First-principles data

CuFeO(AsO₄) in No. 15 by HSE06 => max. atomic moment 4.06 μB, saturation magnetic polarisation J_s 0.00 T
SrCrO₂ in No. 38 by r²SCAN+U => max. atomic moment 2.85 μB, saturation magnetic polarisation J_s 0.00 T, lowest energy among non-FM spin configurations, referenced to FM -243 meV per magnetic atom
Sc₃CNF₂ in No. 160 by r²SCAN+rVV10 => K_0 99 GPa
Cs₃Mn₄F₁₆ in No. 2 by r²SCAN+U => density ρ 3.87 g/cm3, energy above the convex hull of competing phases 11 meV atom⁻¹